Computed values

We ran r2SCAN meta-GGA on La on Ca's site next to a vacancy of Ca in CaF2 (Fm-3m) (charge -1) (remark: such values missed their lab check, which had only other elements) and found that its initial-state chemical shift of the fluorine 1s binding energy for one atom 1.5 Å from the centre of the defect, referenced to the perfect lattice is -0.31 eV, its initial-state chemical shift of the fluorine 1s binding energy for one atom 1.6 Å from the centre of the defect, referenced to the perfect lattice is -0.31 eV, its initial-state contribution to the F 1s XPS binding-energy shift from the pristine crystal, averaged over 4 atoms 3.1 Å from the defect centre is 0.16 eV, its initial-state contribution to the F 1s XPS binding-energy shift from the pristine crystal, averaged over 4 atoms 3.2 Å from the defect centre is -1.20 eV, its initial-state contribution to the F 1s XPS binding-energy shift from the pristine crystal, averaged over 2 atoms 4.1 Å from the defect centre is 0.21 eV and its initial-state contribution to the F 1s XPS binding-energy shift from the pristine crystal, averaged over 2 atoms 4.3 Å from the defect centre is -1.25 eV.